Calculated properties

With rev-vdW-DF2, we obtain for the ALD surface step Ti(C<sub>2</sub>H<sub>5</sub>)(CH<sub>3</sub>)Cl<sub>2</sub>* + H* → Ti(CH<sub>3</sub>)Cl<sub>2</sub>* + C<sub>2</sub>H<sub>6</sub>* on the Al-terminated γ-TiAl(110) slab (remark: a much lower path may exist) a d(Ti–C) at the transition state for the bond being cleaved of 2.33 Å, a transition-state C–H distance for the bond being formed of 1.64 Å, a ν‡ (magnitude of the imaginary frequency, fixed slab) of 585 cm⁻¹, a q<sub>ads</sub>(TS), net Bader charge of -1.70 e and a ΔE<sub>ZPE</sub>‡ for the forward reaction of -0.03 eV.